First-principles data

DFT (r2SCAN) gives an O atom (neighbours Ga at 1.85 Å (which has 4 O), Zn at 1.89 Å (4 O), In at 2.16 Å (4 O); 2.81 Å from the defect) at an O vacancy (charge +1; the missing O was bonded to 2 In and 2 Zn; nearest metals In at 2.0 Å, Zn at 2.1 Å, Zn at 2.3 Å, In at 2.8 Å and Zn at 3.2 Å) in amorphous In-Ga-Zn oxide (In:Ga:Zn = 1:3:2) (remark: a learned potential made the glass; this form is never the stable one in HSE06) a Ns↑ − Ns↓ in the atom's PAW sphere of 0.012 electrons and a spin-up minus spin-down p occupancy of the atom's PAW sphere of 0.056 electrons.

HSE06 on r2SCAN geometries predicts that an O atom (neighbours Ga at 1.84 Å (which has 4 O), Ga at 2.10 Å (4 O), In at 2.10 Å (5 O); 2.43 Å from the defect) at an O vacancy (charge +1; the missing O was bonded to 2 In and 1 Ga; nearest metals Ga at 2.0 Å, In at 2.3 Å, In at 2.6 Å, Zn at 2.8 Å and In at 3.1 Å) in amorphous InGaZnO4 (cooled at 270 K/ps) (remark: a learned potential made the glass; this form is never the stable one in HSE06) has a Ns↑ − Ns↓ in the atom's PAW sphere of 0.009 electrons and a spin-up minus spin-down p occupancy of the atom's PAW sphere of 0.032 electrons.

LAK on r2SCAN geometries gives an O atom (neighbours Zn at 2.00 Å (which has 4 O), Zn at 2.00 Å (4 O), Zn at 2.06 Å (4 O), In at 2.25 Å (5 O); 2.62 Å from the defect) at interstitial H (charge 0; as H on metal; nearest metals Zn at 1.8 Å, Zn at 1.9 Å, Zn at 2.9 Å, Zn at 2.9 Å and Ga at 3.2 Å) in amorphous phase of In-Ga-Zn-O with 1:1:4 cation stoichiometry (remark: a learned potential made the glass; this form is never the stable one in HSE06) a Ns↑ − Ns↓ in the atom's PAW sphere of 0.003 electrons and a spin-up minus spin-down p occupancy of the atom's PAW sphere of 0.051 electrons.

HSE06 on r2SCAN geometries predicts that an O atom (neighbours Ga at 1.86 Å (which has 4 O), Ga at 1.94 Å (5 O), Zn at 1.96 Å (4 O); 3.16 Å from the defect) at an O vacancy (charge +1; the missing O was bonded to 3 Ga; nearest metals Ga at 1.7 Å, Ga at 1.9 Å, Ga at 2.6 Å, Ga at 3.4 Å and Zn at 3.4 Å) in amorphous phase of In-Ga-Zn-O with 1:2:1 cation stoichiometry (remark: a learned potential made the glass; this form is never the stable one in HSE06) has a Ns↑ − Ns↓ in the atom's PAW sphere of 0.004 electrons and a spin-up minus spin-down p occupancy of the atom's PAW sphere of 0.057 electrons.

LAK on r2SCAN geometries predicts that a Zn atom (neighbours O at 1.91, 1.96, 1.98 and 2.01 Å; nearest metal Zn at 2.86 Å; 3.26 Å from the defect) at interstitial H (charge 0; as H on metal; nearest metals Ga at 1.8 Å, Ga at 2.5 Å, Zn at 2.7 Å, Zn at 3.1 Å and Zn at 3.3 Å) in amorphous In-Ga-Zn oxide (In:Ga:Zn = 1:3:6) (remark: a learned potential made the glass; this form is never the stable one in HSE06) has a Ns↑ − Ns↓ in the atom's PAW sphere of -0.002 electrons, a spin-up minus spin-down p occupancy of the atom's PAW sphere of -0.002 electrons and a d-projected spin population within the atomic PAW sphere of 0.007 electrons.

HSE06 on r2SCAN geometries predicts that an In atom (neighbours O at 2.07, 2.10, 2.11, 2.12 and 2.39 Å; nearest metal Ga at 3.08 Å; 6.15 Å from the defect) at an O vacancy holding one H (charge 0; as H on metal; the missing O was bonded to 3 Ga; nearest metals Ga at 1.8 Å, Ga at 2.0 Å, Ga at 2.7 Å, Ga at 3.1 Å and Ga at 3.4 Å) in a-InGaO (In:Ga = 1:5) (remark: a learned potential made the glass; this form is never the stable one in HSE06) has a Ns↑ − Ns↓ in the atom's PAW sphere of 0.006 electrons, a spin-up minus spin-down p occupancy of the atom's PAW sphere of 0.001 electrons and a d-projected spin population within the atomic PAW sphere of 0.001 electrons.

DFT (r2SCAN) gives a Zn atom (neighbours O at 1.94, 1.96 and 1.98 Å; nearest metal Zn at 2.93 Å; 1.8 Å from the defect) with the most spin in its sphere at an O vacancy (charge +1; the missing O was bonded to 1 In and 3 Zn; nearest metals Zn at 1.8 Å, Zn at 2.0 Å, Zn at 2.4 Å, In at 2.6 Å and Zn at 3.1 Å) in amorphous In-Zn oxide (In:Zn = 1:3) (remark: a learned potential made the glass; it may ionize in a larger cell; this form is never the stable one in HSE06) a Ns↑ − Ns↓ in the atom's PAW sphere of 0.042 electrons, a spin-up minus spin-down p occupancy of the atom's PAW sphere of 0.037 electrons and a d-projected spin population within the atomic PAW sphere of 0.003 electrons.

HSE06 on r2SCAN geometries gives an O atom (neighbours Ga at 1.83 Å (which has 4 O), Ga at 1.93 Å (5 O), Ga at 1.96 Å (4 O); 1.99 Å from the defect) at an O vacancy (charge +1; the missing O was bonded to 3 Ga; nearest metals Ga at 1.6 Å, Ga at 1.9 Å, Ga at 2.3 Å, Ga at 3.0 Å and Ga at 3.7 Å) in amorphous form of Ga2O3 (remark: a learned potential made the glass; this form is never the stable one in HSE06) a Ns↑ − Ns↓ in the atom's PAW sphere of 0.008 electrons and a spin-up minus spin-down p occupancy of the atom's PAW sphere of 0.046 electrons.

HSE06 on r2SCAN geometries predicts that an In atom (neighbours O at 2.10, 2.12, 2.15, 2.30 and 2.44 Å; nearest metal Ga at 3.16 Å; 4.57 Å from the defect) at an O vacancy (charge +1; the missing O was bonded to 1 In, 1 Ga and 1 Zn; nearest metals Ga at 1.7 Å, In at 1.9 Å, Zn at 2.0 Å, Ga at 3.2 Å and Zn at 3.5 Å) in amorphous In-Ga-Zn oxide (In:Ga:Zn = 2:1:1) (remark: a learned potential made the glass; this form is never the stable one in HSE06) has a Ns↑ − Ns↓ in the atom's PAW sphere of 0.005 electrons, a spin-up minus spin-down p occupancy of the atom's PAW sphere of 0.005 electrons and a d-projected spin population within the atomic PAW sphere of 0.002 electrons.

HSE06 on r2SCAN geometries predicts that a Zn atom (neighbours O at 1.92, 1.94, 2.08 and 2.30 Å; nearest metal Ga at 2.79 Å; 5.45 Å from the defect) at an O vacancy holding one H (charge 0; as H on metal; the missing O was bonded to 2 Ga and 1 Zn; nearest metals Zn at 1.8 Å, Ga at 1.9 Å, Zn at 2.5 Å, Ga at 2.8 Å and Ga at 3.3 Å) in amorphous Ga-Zn oxide (Ga:Zn = 1:1) (remark: a learned potential made the glass; this form is never the stable one in HSE06) has a Ns↑ − Ns↓ in the atom's PAW sphere of 0.005 electrons, a spin-up minus spin-down p occupancy of the atom's PAW sphere of 0.014 electrons and a d-projected spin population within the atomic PAW sphere of 0.026 electrons.

HSE06 on r2SCAN geometries predicts that an O atom (neighbours Ga at 1.84 Å (which has 4 O), In at 2.08 Å (5 O), In at 2.23 Å (6 O); 3.3 Å from the defect) at an O vacancy holding one H (charge 0; as H on metal; the missing O was bonded to 2 In, 1 Ga and 1 Zn; nearest metals Zn at 1.9 Å, Ga at 2.0 Å, In at 2.1 Å, In at 2.2 Å and Ga at 3.7 Å) in amorphous In-Ga-Zn oxide (In:Ga:Zn = 3:1:2) (remark: a learned potential made the glass; it may ionize in a larger cell; this form is never the stable one in HSE06) has a Ns↑ − Ns↓ in the atom's PAW sphere of 0.006 electrons and a spin-up minus spin-down p occupancy of the atom's PAW sphere of 0.028 electrons.

DFT (r2SCAN) gives a Zn atom (neighbours O at 1.87, 1.97, 2.01, 2.24 and 2.34 Å; nearest metal Ga at 2.84 Å; 3.97 Å from the defect) at interstitial H (charge 0; as H on metal; nearest metals Zn at 1.8 Å, Zn at 1.9 Å, Zn at 2.8 Å, Zn at 3.1 Å and Ga at 3.3 Å) in a-GaZnO (Ga:Zn = 2:1) (remark: a learned potential made the glass; this form is never the stable one in HSE06) a Ns↑ − Ns↓ in the atom's PAW sphere of 0.005 electrons, a spin-up minus spin-down p occupancy of the atom's PAW sphere of 0.005 electrons and a d-projected spin population within the atomic PAW sphere of 0.010 electrons.

DFT (r2SCAN) predicts that an O atom (neighbours Zn at 1.95 Å (which has 4 O), Zn at 2.02 Å (5 O), Zn at 2.11 Å (3 O), In at 2.36 Å (6 O); 3.53 Å from the defect) at an O vacancy holding one H (charge 0; as H on metal; the missing O was bonded to 1 Ga and 2 Zn; nearest metals Ga at 1.8 Å, Zn at 2.1 Å, Zn at 2.7 Å, Zn at 2.8 Å and Zn at 3.7 Å) in amorphous phase of In-Ga-Zn-O with 1:1:2 cation stoichiometry (remark: a learned potential made the glass; it may ionize in a larger cell; this form is never the stable one in HSE06) has a Ns↑ − Ns↓ in the atom's PAW sphere of 0.011 electrons and a spin-up minus spin-down p occupancy of the atom's PAW sphere of 0.049 electrons.

LAK on r2SCAN geometries predicts that an In atom (neighbours O at 2.05, 2.07, 2.15 and 2.18 Å; nearest metal In at 3.14 Å; 5.0 Å from the defect) at an O vacancy holding one H (charge 0; as H on metal; the missing O was bonded to 1 In and 2 Zn; nearest metals Zn at 1.8 Å, Zn at 2.0 Å, In at 2.1 Å, In at 3.2 Å and Zn at 3.3 Å) in a-InZnO (In:Zn = 1:2) (remark: a learned potential made the glass; it may ionize in a larger cell; this form is never the stable one in HSE06) has a Ns↑ − Ns↓ in the atom's PAW sphere of 0.048 electrons, a spin-up minus spin-down p occupancy of the atom's PAW sphere of 0.044 electrons and a d-projected spin population within the atomic PAW sphere of 0.014 electrons.